Calculated properties

Q: What does hybrid DFT (HSE06) give for trigonal Zn2MgCd3S4Se2 (P3m1, No. 156) (remark: doubtful: it includes the strain energy of another functional's geometry)?
A: The energy of mixing from Cd3Zn3S4Se2 and Cd3Mg3S4Se2 in the P3m1 structure is 11.54 meV/atom.